First-principles data

- ordered CdTe0.2Se0.8 [I-4]: DFT-r2SCAN total magnetic moment per atom 0.00 μB per atom
- silver germanide (AgGe) [I4/mmm]: DFT-r2SCAN total magnetic moment per atom 0.00 μB per atom